Simulation summary

crystal & space group & theory & mean altermagnetic splitting in HSE06 [eV] \\
\hline
LiCuMnSe2 & P2/m & a test of r2SCAN's magnetic order (no splitting calculated) & 0.000 \\